Computed values

Compound  Symmetry  Theory  Remark  Energy of mixing from Ta3B4 and Nb3B4 in the Immm structure [meV/atom]
ordered Ta₁.₅Nb₁.₅B₄  P-1  HSE03+SOC  doubtful: it includes the strain energy of another functional's geometry  -2.348